* ordered In0.5Ga0.5Te0.5S0.5 (space group Pm): B3PW91 (remark: doubtful: it includes the strain energy of another functional's geometry) energy of mixing from Ga2TeS and In2TeS in the R3m structure 13.66 meV/atom